Q: What does GAM give for CrP₂Se₆ (space group R3, no. 146)?
A: The near-Fermi-level density of states (DOS, window half-width ≈ 0.2 eV) is 0.524 states/eV per atom, the spin polarisation near the Fermi level is 84.43 % and the largest single-site spin moment (m_max) is 3.079 μB.